Simulation summary

formula & space group & functional & mean atomic volume [Å3/atom] \\
\hline
CsInBr3 & P-1 & DFT (PBEsol) & 41.7 \\
YScO4 & Cm & DFT (PBEsol) & 11.5 \\